DFT results

Calculations on V2HfMoO8 [Cmm2] with LDA yield a density of states within about 0.4 eV of the Fermi level of 0.495 states/eV per atom, a spin polarisation near the Fermi level of 24.11 % and a largest spin moment on one atom of 1.112 μB.